## amorphous SiO2 with 4.1 OH per nm², Sb atom (in C2H5OSb; bonded to O, and to 2 O of the surface) of the adsorbed product of the step O-H* + O-Sb(OEt)2* → (O)2Sb(OEt)* + EtOH (earlier: Sb(OEt)3 binds at O-H and loses OEt as EtOH), coverage 0.69 per nm²
r²SCAN on r²SCAN+rVV10 geometries results
remark: one small patch, and a learned potential made the glass; the surface is metastable, as it has a lower form; the product may have lower forms
ground-state Bader charge of Sb: 1.99 e